Crystal & Symmetry & Method & Average QTAIM charge of Na [e] & Average QTAIM charge of Mg [e] & Average QTAIM charge of Mn [e] & Average QTAIM charge of O [e] \\
\hline
Na2MgMn2O6 & C2/m & r2SCAN+U & 0.88 & 1.74 & 1.98 & -1.24 \\